Compound	Symmetry	System	Theory	Volumetric strain [%]
SiGe	P3m1	at 4 GPa	PBEsol	-4.324